{"formula": "RuCo4Cu3", "sg": "Pmmm", "xc": "SevenNet-0 (machine-learned potential)", "volume [Å³/atom]": 11.8}
{"formula": "Y4BSe3", "sg": "Cmmm", "xc": "PET-OMat-S (machine-learned potential)", "formation energy [eV/atom]": -1.48}
{"formula": "MgLaNi2As2", "sg": "P-3m1", "case": "(11-20)-oriented surface, 8.2 Å slab", "xc": "DFT-r2SCAN", "density of states within about 0.2 eV of the Fermi level [states/eV per atom]": 0.619}
{"formula": "Cr3GaHfSe8", "sg": "R3m", "case": "neutral point defect H_i, 26 atoms/cell", "xc": "DFT-PBEsol", "remark": "doubtful: the moment doesn't fit the electron count, so bands are partly filled on this k-mesh", "density of states within about 0.4 eV of the Fermi level [states/eV per atom]": 0.256, "spin polarisation near the Fermi level [%]": -8.17, "net spin moment of the cell [μB]": 17.27, "largest spin moment on one atom [μB]": 2.774}
{"formula": "AlSnS2", "sg": "R-3m", "case": "neutral point defect C_i, 28 atoms/cell", "xc": "mTASK", "density of states within about 0.4 eV of the Fermi level [states/eV per atom]": 0.112}
{"formula": "CrCo5As", "sg": "P4/mmm", "case": "Ni substituting for Co (12-fold site), 1 in 20", "xc": "DFT-r2SCAN", "remark": "doubtful", "lattice constant a [Å]": 3.632, "lattice constant c [Å]": 6.186, "mean distance from the doped site to its 12 nearest neighbours [Å]": 2.492, "change in volume per atom [%]": -0.212}
{"formula": "MnRhCoZn", "sg": "F-43m", "case": "(110)-oriented surface, 4.1 Å slab", "xc": "DFT-r2SCAN", "density of states within about 0.2 eV of the Fermi level [states/eV per atom]": 0.534, "spin polarisation near the Fermi level [%]": -38.79, "largest spin moment on one atom [μB]": 4.249}
{"formula": "Hf4NbC5", "sg": "I4/m", "case": "(100) surface, 10.8 Å film", "xc": "DFT-HSE06", "density of states within about 0.2 eV of the Fermi level [states/eV per atom]": 0.141}
{"formula": "TiNbRh6In4", "sg": "I4/mmm", "xc": "DFT-HSE06", "bulk modulus [GPa]": 177}
{"formula": "rock salt plutonium monoantimonide", "xc": "HSE12", "density of states within about 0.2 eV of the Fermi level [states/eV per atom]": 1.115, "spin polarisation near the Fermi level [%]": 86.78, "largest spin moment on one atom [μB]": 5.026, "experiment": "ordered moment 0.63 μB (for Pu)"}
{"formula": "HfNi2B2", "sg": "I4/mmm", "xc": "PET-OMat-S (machine-learned potential)", "lowest optical phonon at the zone centre (negative if imaginary) [cm⁻¹]": 155.6}
{"formula": "Ag9Cu", "sg": "P4/m", "xc": "HISS", "computed band gap [eV]": 0.00}
{"formula": "Pb8S3SeTe4", "sg": "R-3m", "case": "neutral Se-on-S antisite, 32-atom cell, from the pure elements", "xc": "AM05", "remark": "doubtful: it includes the strain energy of another functional's geometry", "formation energy [eV]": -0.20}
{"formula": "Ru4Ni3", "case": "(100) slab, around 8 Å thick, {221} surface in the parent cubic setting, substitutional Ir on the outermost Ru sites", "xc": "HISS", "work function [eV]": 4.88}
{"formula": "Cs2AgCuBr6", "sg": "I4/mmm", "xc": "DFT-HSE06", "computed band gap [eV]": 0.83}
{"formula": "Ag2SbS3", "sg": "Imm2", "case": "(100)-oriented surface, 9.2 Å slab", "xc": "DFT-HSE06", "remark": "doubtful: it includes the strain energy of another functional's geometry", "surface energy [J/m2]": 0.10}